First-principles data

r²SCAN gives a (0001)-oriented Ag2LaSn2Y surface [P3m1] (a half-occupied layer of La termination above Sn and, on the other side, a half-occupied layer of La termination above Ag) a γ_avg of 1.19 J m⁻² and a half the trace of the mean surface stress tensor (tensile positive) of 0.0 N/m.